First-principles data

Within r2SCAN+rVV10 with HSE06 band edges, the C(0001) (P63/mmc)/GeO2(100) (P42/mnm) contact (remark: this method failed a lab check: a barrier's change between two metals on one substrate) is found to have an n-type SBH of -0.00130 eV and a p-type SBH of 3.75 eV.